Computed values

LDA run on La2Sc2Bi2P (space group I4/mmm, #139) finished: density of states N(E) averaged over approximately EF ± 0.4 eV = 0.867 states/eV per atom
HSE06 run on Mg5PdIn (space group P4/mmm, #123), Cd_In, 1/4 substitution finished: density of states N(E) averaged over approximately EF ± 0.4 eV = 0.321 states/eV per atom
GGA-PBEsol run on La2Ir3Ga (space group R-3m, #166), Ni_Ir, 1/12 substitution finished: density of states N(E) averaged over approximately EF ± 0.4 eV = 0.567 states/eV per atom
GGA-PBEsol run on Zr2Pd2Cu2GaAl (space group P-4m2, #115) finished: density of states N(E) averaged over approximately EF ± 0.4 eV = 0.438 states/eV per atom
GGA-PBEsol run on ZrNb3V8 (space group P3m1, #156) finished: density of states N(E) averaged over approximately EF ± 0.4 eV = 1.145 states/eV per atom
r²SCAN run on Ti4AlCN2 (space group P6_3/mmc, #194), P_N, P doping level: 25% finished: density of states N(E) averaged over approximately EF ± 0.4 eV = 0.411 states/eV per atom
HISS run on C11b molybdenum digermanide, Ta_Mo, 1/9 substitution finished: density of states N(E) averaged over approximately EF ± 0.4 eV = 0.162 states/eV per atom
r²SCAN-L run on α-tantalum hemicarbide finished: density of states N(E) averaged over approximately EF ± 0.4 eV = 0.264 states/eV per atom